| crystal | symmetry | system | functional | result |
|---|---|---|---|---|
| trigonal Bi<sub>2</sub>Se | P-3m1 | Cl<sub>Se</sub> defect (6-fold site), 1/12 substitution | GGA-PBEsol | D(E) averaged from about 0.4 eV below to about 0.4 eV above E<sub>F</sub> 0.454 states/eV per atom |
| tetragonal WSi2 | I4/mmm | under -2.4% of biaxial strain in the (001) plane | GGA-PBE | D(E) averaged from about 0.4 eV below to about 0.4 eV above E<sub>F</sub> 0.151 states/eV per atom |
| C15 ScAl<sub>2</sub> | - | - | GGA-PBE | D(E) averaged from about 0.4 eV below to about 0.4 eV above E<sub>F</sub> 0.545 states/eV per atom |
| hexagonal rhenium(VI) oxide | P6<sub>3</sub>22 | Ta<sub>Re</sub> defect, doped at 1 in 6, biaxially strained by +1.5% in the (0001) plane | r²SCAN | D(E) averaged from about 0.4 eV below to about 0.4 eV above E<sub>F</sub> 0.246 states/eV per atom |
| rhombohedral MoAl<sub>5</sub> | R-3c | Cr<sub>Mo</sub> defect, 1/8 substitution | r²SCAN | D(E) averaged from about 0.4 eV below to about 0.4 eV above E<sub>F</sub> 0.243 states/eV per atom |
| Ti2SiGe | C2/m | As substituting for Si, 20% As | GGA-PBEsol | D(E) averaged from about 0.4 eV below to about 0.4 eV above E<sub>F</sub> 0.620 states/eV per atom |
| monoclinic Ti<sub>5</sub>Ni<sub>3</sub>Si<sub>8</sub> | Pm | - | WC | D(E) averaged from about 0.4 eV below to about 0.4 eV above E<sub>F</sub> 0.495 states/eV per atom |
| copper monoxide | - | Bi<sub>Cu</sub> defect in a sheet, doped with 5.56% bismuth | GGA-PBEsol | D(E) averaged from about 0.4 eV below to about 0.4 eV above E<sub>F</sub> 0.410 states/eV per atom |
| hexagonal CuAl | P-6m2 | Pb<sub>Cu</sub> defect, 1/18 substitution | AM05 | D(E) averaged from about 0.4 eV below to about 0.4 eV above E<sub>F</sub> 0.324 states/eV per atom |
| RhIrO4 | Cmmm | neutral Ir-on-Rh antisite, 24-atom cell | revPBE | D(E) averaged from about 0.4 eV below to about 0.4 eV above E<sub>F</sub> 0.510 states/eV per atom |
| trigonal TiCoNiSi<sub>6</sub> | P3m1 | Cu<sub>Si</sub> defect (next to 3 Co, 6 Si and 1 Ti), 1/24 substitution | r²SCAN | D(E) averaged from about 0.4 eV below to about 0.4 eV above E<sub>F</sub> 0.306 states/eV per atom |
| monoclinic Ta<sub>6</sub>NbRu<sub>5</sub>Cu<sub>2</sub> | Pm | - | r²SCAN | D(E) averaged from about 0.4 eV below to about 0.4 eV above E<sub>F</sub> 0.575 states/eV per atom |
| monoclinic CdAl<sub>7</sub> | P2/m | Zn<sub>Al</sub> defect (site 4 of 5), doped with 7.14% zinc | optB88-vdW | D(E) averaged from about 0.4 eV below to about 0.4 eV above E<sub>F</sub> 0.397 states/eV per atom |
| Ti2CN | Cmmm | - | WC | D(E) averaged from about 0.4 eV below to about 0.4 eV above E<sub>F</sub> 0.309 states/eV per atom |
| Sn4S4SeTe3 | Cm | neutral Te vacancy (site 2 of 3), 24-atom cell | GGA-PBEsol | D(E) averaged from about 0.4 eV below to about 0.4 eV above E<sub>F</sub> 0.230 states/eV per atom |
| monoclinic Ba<sub>2</sub>BiSb<sub>2</sub> | C2/m | neutral V<sub>Sb</sub> defect, supercell of 25 atoms | optB88-vdW | D(E) averaged from about 0.4 eV below to about 0.4 eV above E<sub>F</sub> 0.291 states/eV per atom |
| orthorhombic Ta<sub>2</sub>WMoSi<sub>8</sub> | Cmm2 | - | GGA-PBE | D(E) averaged from about 0.4 eV below to about 0.4 eV above E<sub>F</sub> 0.247 states/eV per atom |
| hexagonal AlZn<sub>3</sub> | P6<sub>3</sub>/mmc | - | GGA-PBEsol | D(E) averaged from about 0.4 eV below to about 0.4 eV above E<sub>F</sub> 0.307 states/eV per atom; ΔE<sub>mix</sub> vs. P63/mmc Al and P63/mmc Zn 49.33 meV/atom |
| hexagonal TaMoSe<sub>4</sub> | P-6m2 | As<sub>Se</sub> defect (next to 3 Mo), 1/16 substitution | PBE+D3(BJ) | D(E) averaged from about 0.4 eV below to about 0.4 eV above E<sub>F</sub> 0.453 states/eV per atom |
| rock salt titanium(III) nitride | Fm-3m | Sn<sub>Ti</sub> defect, 1/16 substitution | GGA-PBEsol | D(E) averaged from about 0.4 eV below to about 0.4 eV above E<sub>F</sub> 0.365 states/eV per atom |
| TaSnSe<sub>2</sub>S<sub>2</sub> | - | sheet | GGA-PBEsol | D(E) averaged from about 0.4 eV below to about 0.4 eV above E<sub>F</sub> 0.325 states/eV per atom; ΔE<sub>mix</sub> vs. isostructural 2D TaSnS<sub>4</sub> and 2D TaSnSe<sub>4</sub> -7.527 meV/atom |
| Pt5Rh3 | I4/mmm | neutral Pt vacancy (next to 8 Pt and 4 Rh), under -0.5% of biaxial strain in the (001) plane, 32-atom cell | GGA-PBEsol | D(E) averaged from about 0.4 eV below to about 0.4 eV above E<sub>F</sub> 1.519 states/eV per atom |
| triclinic Sb<sub>4</sub>As<sub>3</sub>Br<sub>3</sub> | P-1 | Se<sub>Br</sub> defect (next to 6 Sb), 1/9 substitution | PBE+D3(BJ) | D(E) averaged from about 0.4 eV below to about 0.4 eV above E<sub>F</sub> 0.218 states/eV per atom |
| pyrite-type ruthenia | - | - | AM05 | D(E) averaged from about 0.4 eV below to about 0.4 eV above E<sub>F</sub> 0.484 states/eV per atom |